crystal  symmetry  theory  result
C32H28Cl2CuN4  P-1  r2SCAN+rVV10  formation energy -0.05 eV/atom
TaNi2Ir  P4/mmm  DFT (r2SCAN)  unscreened plasma energy of free electrons 2.86 eV; least unscreened plasma energy over polarisations 2.79 eV; lowest plasmon 16.60 eV; sunlight absorbed by an opaque piece 40 %; daylight through a 10 nm film 8 %; width of hyperbolic range 0.00 eV
MgAg5  P-62m  DFT (r2SCAN)  formation energy -0.08 eV/atom
orthorhombic Ca2Si  Pnma  DFT (r2SCAN)  electron density of states mass 0.39 m_e; effective density of conduction states at 300 K 6.2e+18 per cm³; distance to the next conduction band 0.64 eV; hole mass 0.56 m_e; hole density of states mass 0.90 m_e; effective density of valence states at 300 K 2.1e+19 per cm³
K2NaCrBr6  P21/c  r2SCAN+U+rVV10  electrons per atom (filled shells, K 3p) 6.0; band centre from the valence band top (filled shells, K 3p) -11.68 eV; electrons per atom (filled shells, Cr 3d) 4.5; band centre from the valence band top (filled shells, Cr 3d) -1.96 eV; electrons per atom (filled shells, Br 4p) 5.6; band centre from the valence band top (filled shells, Br 4p) -1.21 eV
ordered Ta2.5Nb0.5Mn2  P4/mmm  DFT (r2SCAN)  unscreened plasma energy of free electrons 4.30 eV; least unscreened plasma energy over polarisations 3.17 eV; lowest plasmon 21.60 eV; sunlight absorbed by an opaque piece 41 %; daylight through a 10 nm film 14 %; width of hyperbolic range 0.00 eV
Ca3Pd  Pnma  DFT (r2SCAN)  nearest neighbours (Ca–Pd) 2.88 Å
Ti3Ni4Sb4  I-42m  DFT (r2SCAN)  mean electron effective mass 1.20 m_e
Ba3TeS2  Immm  r2SCAN+rVV10  mean Bader basin volume (Ba) 28.6 Å³; mean Bader basin volume (Te) 51.7 Å³; mean Bader basin volume (S) 39.6 Å³
Mn11Si5  Pm-3m  DFT (r2SCAN)  mean Bader charge (Mn) 0.09 e; mean Bader charge (Si) -0.19 e
LiVFeSi  F-43m  r2SCAN shifted to the HSE06 gap  refractive index at long wavelengths 4.89; electronic permittivity 23.9; refractive index at 589 nm 7.27; onset of direct absorption at 1 per μm 1.77 eV; calculated onset above band gap 0.59 eV; onset of direct absorption at 10 per μm 1.88 eV
ScMnSb2  P4/nmm  DFT (r2SCAN)  bulk modulus 68 GPa
Ho2Pd2In  P4/mbm  DFT (r2SCAN)  electrons per atom (filled shells, Ho 5d) 2.0; band centre from the Fermi level (filled shells, Ho 5d) -2.51 eV; electrons per atom (filled shells, Pd 4d) 9.3; band centre from the Fermi level (filled shells, Pd 4d) -3.48 eV; electrons per atom (filled shells, In 5s) 1.2; band centre from the Fermi level (filled shells, In 5s) -5.70 eV
KZn2TlSb2  P-3m1  r2SCAN+rVV10  distance to the next valence band 0.02 eV
KZnBP2O8  C2/c  DFT (r2SCAN)  electron mass (at 15° from [10−1]) 0.58 m_e; electron mass (at 7° from [101]) 0.62 m_e; electron mass (along b) 0.63 m_e
Ti2RuPt5  Pbam  DFT (r2SCAN)  quadrupole coupling size (Ru) 43.3 MHz; highest NQR line (Ru) 12.9 MHz
La3Ag2Al4  C2/m  DFT (r2SCAN)  field gradient Vzz (Ag) 16.9 ×10²¹ V/m²; field gradient's asymmetry (Ag) 0.09
CaPt4P6  C2/c  hybrid DFT (HSE06)  calculated band gap 0.65 eV
DyFe2SiC  Cmcm  DFT (r2SCAN)  elastic constant (C11) 230 GPa; elastic constant (C12) 106 GPa; elastic constant (C13) 117 GPa; elastic constant (C22) 260 GPa; elastic constant (C23) 43.4 GPa; elastic constant (C33) 281 GPa
ThGa2  I41/amd  DFT (r2SCAN)  interband ε2 (0.5 eV) 72; interband ε2 (0.75 eV) 48; interband ε2 (1 eV) 30; interband ε2 (1.25 eV) 28; interband ε2 (1.5 eV) 24; interband ε2 (2 eV) 24
Pb3P4O13  P-1  hybrid DFT (HSE06)  calculated least direct gap 5.53 eV; calculated band gap with spin-orbit coupling 5.04 eV; calculated least direct gap with spin-orbit coupling 5.10 eV
La4NiTe3  Cmmm  r2SCAN+rVV10  states at the Fermi level 0.68 per eV per atom
AcMgTcO6  P312  DFT (r2SCAN)  formation energy -2.43 eV/atom
LaMgPdSi2  I-4m2  DFT (r2SCAN)  states at the Fermi level 0.25 per eV per atom